First-principles data

* Na3TaSSe3 [R3m]: SCAN (remark: doubtful: it includes the strain energy of another functional's geometry) E_f -1.14 eV/atom
* ScNiAs [F-43m], -1% biaxial strain parallel to (001): PET-OMat-S (machine-learned potential) V/N 16.3 A^3/atom
* SrCu2 [P6/mmm]: DFT-HSE06 lowest zone-centre optic mode frequency (negative when imaginary) 112.8 1/cm
* CaZnOS [P3m1]: DFT-HSE06 largest normal-mode wavenumber at the simulation cell's Brillouin-zone center 536.6 1/cm
* ZrPd3B [Pm-3m]: GAM K0 167 GPa
* Zr2CTe [P6_3/mmc]: DFT-HSE06 E_f -1.10 eV/atom
* In2CN2O2 [P6_3/mmc]: SevenNet-l3i5 (machine-learned potential) elastic stiffness c44 18.98 GPa, Poisson's ratio from the Hill-averaged bulk and shear moduli 0.433, aggregate compressional wave velocity VP 4.843 km s⁻¹, polycrystalline transverse sound velocity 1.669 km s⁻¹, elastic-constant Debye temperature TD 240.1 K
* CrRu2Sn [R-3m]: SevenNet-l3i5 (machine-learned potential) E_f -0.09 eV/atom
* MoFe8 [I4/mmm]: DFT-PBEsol (remark: doubtful) E_f 0.03 eV/atom
* Cd4HgS5 [R3m]: DFT-PBEsol lowest zone-centre optic mode frequency (negative when imaginary) 22.92 1/cm, lattice thermal conductivity (κxx + κyy + κzz)/3 at 300 K 3.630 W/m·K, basal-plane (⊥ c) lattice thermal conductivity at T = 300 K 4.404 W/m·K, average lattice thermal conductivity of the isotopically pure crystal at 300 K 3.739 W/m·K
* Hf4AuSnN2 [P-6m2]: DFT-PBEsol electronic density of states near the Fermi level (within about 0.2 eV) 0.369 states/eV per atom, VRH shear modulus G 88.78 GPa, Young's modulus (Voigt–Reuss–Hill average) 228.3 GPa, elastic stiffness c11 278.7 GPa, elastic stiffness c12 108.8 GPa, elastic stiffness c13 132.3 GPa
* Ti4GaAlN2 [P-6m2]: DFT-PBEsol elastic stiffness c33 305.4 GPa, elastic stiffness c44 132.8 GPa, Poisson's ratio from the Hill-averaged bulk and shear moduli 0.208, aggregate compressional wave velocity VP 8.047 km s⁻¹, polycrystalline transverse sound velocity 4.887 km s⁻¹, elastic-constant Debye temperature TD 687.9 K
* RbKAgRhH6 [P3m1]: DFT-r2SCAN effective mass of electrons 0.70 mₑ
* Pt4Al3GaGe4 [P-43m]: DFT-r2SCAN (remark: doubtful) electronic density of states near the Fermi level (within about 0.4 eV) 0.291 states/eV per atom
* In2AgZn [Pm]: DFT-r2SCAN (remark: doubtful) mean carrier speed at the Fermi energy 11.92 10⁵ m/s
* SrMg2BiSb [Cmcm]: PET-OMAD-S (machine-learned potential) V/N 29.3 A^3/atom